{"formula": "cubic Y2O3", "sg": "Ia-3", "case": "Al on Y's site next to Zr on Y's site, charge 0, spin 1/2, on the Y site with 6 O at a mean 2.28 Å and the Y site with 6 O at a mean 2.28 Å, about C1 symmetry, nucleus: Y with 6 O at 2.24 to 2.39 Å, 3.84 Å from the atom with the most spin", "xc": "HSE", "remark": "hardly checked against measurements for such a metal; the orbital term is left out, and may be large; the isotropic part lacks core polarization", "isotropic part of the ⁸⁹Y hyperfine tensor [MHz]": -18.2, "⁸⁹Y dipolar hyperfine coupling constant T (A∥ = A_iso + 2T) [MHz]": -2.26}